{"formula": "Zn3WZr4(110) surface", "sg": "P4/mmm", "case": "4.7 Å thick", "xc": "r2SCAN+SOC", "remark": "doubtful: it includes the strain energy of another functional's geometry", "specific surface energy [J m⁻²]": 1.87}
{"formula": "CoIrLaSi2", "sg": "I-4m2", "case": "Zn(Co), substituted fraction x = 1/5", "xc": "LDA", "DOS near EF (about ±0.4 eV) [states/eV per atom]": 0.615}
{"formula": "Pd14MnHf", "sg": "P4/mmm", "case": "neutral Mn(Pd) (site 2 of 5), 32-atom supercell, referenced to the pure elements", "xc": "SOGGA", "remark": "doubtful: it includes the strain energy of another functional's geometry", "energy of formation [eV]": 1.25}
{"formula": "Sc4Ru2PdGa", "sg": "R-3m", "xc": "PET-OMAD-S (machine-learned potential)", "bulk modulus K [GPa]": 123}